The (111) surface plane of diamond cubic Sn (7.6-Å-thick slab passivated with hydrogen) was studied in r²SCAN, where its film thickness t between the outermost non-hydrogen atom centers equals 4.608 angstrom and its minimum interatomic distance excluding H atoms equals 2.818 angstrom.